Calculated properties

akimotoite (MgSiO<sub>3</sub>) (R-3), -1.5% (11-20) biaxial strain; TASK; optical absorption threshold at 10 per micron: 9.810 eV; reflectance at 589 nm: 5.438 %; real part of the complex refractive index at 589 nm: 1.608; Im(ñ) at 589 nm: 0.000; real part of the complex refractive index at 193 nm: 1.697; Im(ñ) at 193 nm: 0.000 [experiment: unstrained MgSiO3 (enstatite): refractive index 1.65 (approximate average index)]
SrP<sub>2</sub>PtO<sub>6</sub> (R-3m); DFT-r2SCAN; optical absorption threshold at 10 per micron: 4.241 eV; reflectance at 589 nm: 14.75 %; real part of the complex refractive index at 589 nm: 2.195; Im(ñ) at 589 nm: 0.301; real part of the complex refractive index at 193 nm: 1.873; Im(ñ) at 193 nm: 0.947
AuCl<sub>3</sub> (P2<sub>1</sub>/c), +1.5% shear deformation between [001] and [010]; GW (G0W0@r2SCAN); optical absorption threshold at 10 per micron: 3.514 eV; reflectance at 589 nm: 13.88 %; real part of the complex refractive index at 589 nm: 2.188; Im(ñ) at 589 nm: 0.000; real part of the complex refractive index at 193 nm: 1.554; Im(ñ) at 193 nm: 1.249
PdGeO<sub>3</sub> (C2/m); r2SCAN+rVV10; optical absorption threshold at 10 per micron: 4.156 eV; reflectance at 589 nm: 17.11 %; real part of the complex refractive index at 589 nm: 2.399; Im(ñ) at 589 nm: 0.153; real part of the complex refractive index at 193 nm: 1.510; Im(ñ) at 193 nm: 1.271
Ag<sub>3</sub>NbSe<sub>3</sub>Te (R3m); DFT-r2SCAN; optical absorption threshold at 10 per micron: 2.146 eV; reflectance at 589 nm: 30.85 %; real part of the complex refractive index at 589 nm: 3.453; Im(ñ) at 589 nm: 0.378; real part of the complex refractive index at 193 nm: 1.786; Im(ñ) at 193 nm: 1.171
KNiO<sub>6</sub>I (P312), [0001] axis strained by +2.4%, remaining dimensions unchanged; DFT-r2SCAN; optical absorption threshold at 10 per micron: 1.927 eV; reflectance at 589 nm: 30.48 %; real part of the complex refractive index at 589 nm: 3.083; Im(ñ) at 589 nm: 1.033; real part of the complex refractive index at 193 nm: 1.226; Im(ñ) at 193 nm: 0.617
BaLi<sub>4</sub>Sb<sub>2</sub> (R-3m); DFT-PBEsol; optical absorption threshold at 10 per micron: 1.492 eV; reflectance at 589 nm: 38.15 %; real part of the complex refractive index at 589 nm: 3.641; Im(ñ) at 589 nm: 1.416; real part of the complex refractive index at 193 nm: 0.821; Im(ñ) at 193 nm: 1.790
SrPbMgH<sub>6</sub> (P3m1), +2.4% shear deformation between [0001] and [1-100]; DFT-r2SCAN; optical absorption threshold at 10 per micron: 3.219 eV; reflectance at 589 nm: 22.45 %; real part of the complex refractive index at 589 nm: 2.801; Im(ñ) at 589 nm: 0.000; real part of the complex refractive index at 193 nm: 1.466; Im(ñ) at 193 nm: 1.540
YLuZn<sub>2</sub>P<sub>2</sub>O<sub>2</sub> (P2/m); DFT-PBEsol; optical absorption threshold at 10 per micron: 2.633 eV; reflectance at 589 nm: 31.96 %; real part of the complex refractive index at 589 nm: 3.599; Im(ñ) at 589 nm: 0.083; real part of the complex refractive index at 193 nm: 1.349; Im(ñ) at 193 nm: 2.121
chalcopyrite AgAlSe<sub>2</sub>; HSE03; optical absorption threshold at 10 per micron: 3.592 eV; reflectance at 589 nm: 20.55 %; real part of the complex refractive index at 589 nm: 2.658; Im(ñ) at 589 nm: 0.011; real part of the complex refractive index at 193 nm: 2.370; Im(ñ) at 193 nm: 1.473 [experiment: refractive index 2.47 (chalcopyrite)]
Al4CO4 (Cmc21); LAK; optical absorption threshold at 10 per micron: 5.825 eV; reflectance at 589 nm: 7.859 %; real part of the complex refractive index at 589 nm: 1.779; Im(ñ) at 589 nm: 0.000; real part of the complex refractive index at 193 nm: 2.223; Im(ñ) at 193 nm: 0.299 [experiment: Al4CO4 (orthorhombic): refractive index 1.985 (at 589 nm, least principal value)]
SrZnF4 (I41/a), +1.5% biaxial strain in the (100) plane; DFT-HSE06; optical absorption threshold at 10 per micron: 8.395 eV; reflectance at 589 nm: 3.147 %; real part of the complex refractive index at 589 nm: 1.431; Im(ñ) at 589 nm: 0.000; real part of the complex refractive index at 193 nm: 1.519; Im(ñ) at 193 nm: 0.000 [experiment: unstrained SrZnF4 (I41/a): refractive index 1.455 (at 589 nm, mean index of uniaxial crystal)]
Be2Zn3S4Te (R3m); DFT-HSE06; optical absorption threshold at 10 per micron: 4.555 eV; reflectance at 589 nm: 17.63 %; real part of the complex refractive index at 589 nm: 2.447; Im(ñ) at 589 nm: 0.000; real part of the complex refractive index at 193 nm: 3.349; Im(ñ) at 193 nm: 1.744
CuPN2 (I-42d); DFT-PBEsol; optical absorption threshold at 10 per micron: 3.030 eV; reflectance at 589 nm: 23.18 %; real part of the complex refractive index at 589 nm: 2.857; Im(ñ) at 589 nm: 0.014; real part of the complex refractive index at 193 nm: 2.259; Im(ñ) at 193 nm: 0.838
ordered Ba<sub>0.5</sub>Sr<sub>0.5</sub>BiO<sub>3</sub> (Cm); DFT-PBEsol; optical absorption threshold at 10 per micron: 1.039 eV; reflectance at 589 nm: 12.93 %; real part of the complex refractive index at 589 nm: 2.051; Im(ñ) at 589 nm: 0.337; real part of the complex refractive index at 193 nm: 1.958; Im(ñ) at 193 nm: 1.310
NaAlS<sub>2</sub> (R3m), using the AgAlS<sub>2</sub> cell parameters; DFT-HSE06; optical absorption threshold at 10 per micron: 4.852 eV; reflectance at 589 nm: 14.69 %; real part of the complex refractive index at 589 nm: 2.243; Im(ñ) at 589 nm: 0.000; real part of the complex refractive index at 193 nm: 3.324; Im(ñ) at 193 nm: 1.299
K<sub>2</sub>PdH<sub>3</sub>Cl (Amm2); DD-r2SCANH; optical absorption threshold at 10 per micron: 5.140 eV; reflectance at 589 nm: 7.029 %; real part of the complex refractive index at 589 nm: 1.722; Im(ñ) at 589 nm: 0.000; real part of the complex refractive index at 193 nm: 2.029; Im(ñ) at 193 nm: 0.668
Zn<sub>3</sub>Al<sub>2</sub>S<sub>5</sub>Se (R3); DFT-PBEsol; optical absorption threshold at 10 per micron: 3.497 eV; reflectance at 589 nm: 21.27 %; real part of the complex refractive index at 589 nm: 2.712; Im(ñ) at 589 nm: 0.000; real part of the complex refractive index at 193 nm: 2.443; Im(ñ) at 193 nm: 2.112
Nb<sub>2</sub>S<sub>5</sub> (Pnma); DFT-HSE06; optical absorption threshold at 10 per micron: 2.122 eV; reflectance at 589 nm: 38.77 %; real part of the complex refractive index at 589 nm: 4.253; Im(ñ) at 589 nm: 0.432; real part of the complex refractive index at 193 nm: 1.694; Im(ñ) at 193 nm: 1.663
Ga<sub>6</sub>As<sub>3</sub>P<sub>2</sub>Sb (Cm); DFT-HSE06; optical absorption threshold at 10 per micron: 1.947 eV; reflectance at 589 nm: 39.67 %; real part of the complex refractive index at 589 nm: 4.312; Im(ñ) at 589 nm: 0.613; real part of the complex refractive index at 193 nm: 1.409; Im(ñ) at 193 nm: 2.809
ZnSiP<sub>2</sub> (Pna2<sub>1</sub>), +1.5% uniaxial deformation along [100]; DFT-HSE06; optical absorption threshold at 10 per micron: 3.426 eV; reflectance at 589 nm: 26.56 %; real part of the complex refractive index at 589 nm: 3.127; Im(ñ) at 589 nm: 0.000; real part of the complex refractive index at 193 nm: 2.244; Im(ñ) at 193 nm: 2.678 [experiment: unstrained ZnSiP2 (I-42d): refractive index 3.31 (at 600 nm, in the basal plane, 300 K)]
Ag<sub>2</sub>GeSTe<sub>2</sub> (Cmc2<sub>1</sub>), -1.6% uniaxial deformation along [100]; DFT-HSE06; optical absorption threshold at 10 per micron: 1.315 eV; reflectance at 589 nm: 30.22 %; real part of the complex refractive index at 589 nm: 3.117; Im(ñ) at 589 nm: 0.959; real part of the complex refractive index at 193 nm: 1.871; Im(ñ) at 193 nm: 1.838
ZnPbHg<sub>6</sub>Se<sub>8</sub> (Pm); DFT-HSE06; optical absorption threshold at 10 per micron: 2.077 eV; reflectance at 589 nm: 30.11 %; real part of the complex refractive index at 589 nm: 3.346; Im(ñ) at 589 nm: 0.511; real part of the complex refractive index at 193 nm: 2.069; Im(ñ) at 193 nm: 1.393
SrAsH (R3m); DFT-r2SCAN; optical absorption threshold at 10 per micron: 2.199 eV; reflectance at 589 nm: 28.63 %; real part of the complex refractive index at 589 nm: 3.272; Im(ñ) at 589 nm: 0.297; real part of the complex refractive index at 193 nm: 1.905; Im(ñ) at 193 nm: 1.899
Y<sub>2</sub>ZnSnO<sub>6</sub> (C2/m), under 2.5 GPa; DD-RSH-CAM; optical absorption threshold at 10 per micron: 7.286 eV; reflectance at 589 nm: 9.390 %; real part of the complex refractive index at 589 nm: 1.884; Im(ñ) at 589 nm: 0.000; real part of the complex refractive index at 193 nm: 2.218; Im(ñ) at 193 nm: 0.023
ordered Mg<sub>2</sub>Si<sub>0.75</sub>Ge<sub>0.25</sub>O<sub>4</sub> (Pm); mTASK; optical absorption threshold at 10 per micron: 7.689 eV; reflectance at 589 nm: 4.395 %; real part of the complex refractive index at 589 nm: 1.530; Im(ñ) at 589 nm: 0.000; real part of the complex refractive index at 193 nm: 1.649; Im(ñ) at 193 nm: 0.000
Al2SSeTe (P1); TASK; optical absorption threshold at 10 per micron: 4.389 eV; reflectance at 589 nm: 15.14 %; real part of the complex refractive index at 589 nm: 2.274; Im(ñ) at 589 nm: 0.000; real part of the complex refractive index at 193 nm: 2.529; Im(ñ) at 193 nm: 1.379
Bi2O2S (Pnnm); DFT-HSE06; optical absorption threshold at 10 per micron: 2.680 eV; reflectance at 589 nm: 31.73 %; real part of the complex refractive index at 589 nm: 3.580; Im(ñ) at 589 nm: 0.002; real part of the complex refractive index at 193 nm: 1.754; Im(ñ) at 193 nm: 2.619
Ba<sub>2</sub>SnO<sub>2</sub>S<sub>2</sub> (P2<sub>1</sub>/m); DFT-PBEsol; optical absorption threshold at 10 per micron: 3.111 eV; reflectance at 589 nm: 18.84 %; real part of the complex refractive index at 589 nm: 2.534; Im(ñ) at 589 nm: 0.001; real part of the complex refractive index at 193 nm: 2.116; Im(ñ) at 193 nm: 1.506
SiSe2 (Ibam), at 2 GPa; LAK; optical absorption threshold at 10 per micron: 3.620 eV; reflectance at 589 nm: 18.62 %; real part of the complex refractive index at 589 nm: 2.518; Im(ñ) at 589 nm: 0.000; real part of the complex refractive index at 193 nm: 2.996; Im(ñ) at 193 nm: 1.583
RaO (P6<sub>3</sub>/mmc); DFT-HSE06; optical absorption threshold at 10 per micron: 4.394 eV; reflectance at 589 nm: 12.33 %; real part of the complex refractive index at 589 nm: 2.082; Im(ñ) at 589 nm: 0.000; real part of the complex refractive index at 193 nm: 2.387; Im(ñ) at 193 nm: 0.760
Na<sub>3</sub>SF (Pm-3m); TM; optical absorption threshold at 10 per micron: 3.634 eV; reflectance at 589 nm: 10.94 %; real part of the complex refractive index at 589 nm: 1.989; Im(ñ) at 589 nm: 0.000; real part of the complex refractive index at 193 nm: 2.129; Im(ñ) at 193 nm: 1.635